HSE06 predicts that hexagonal RbAuH<sub>2</sub> (rubidium gold hydride) (space group P6<sub>3</sub>/mmc, No. 194) has a calculated VBM–CBM gap of 3.9 eV.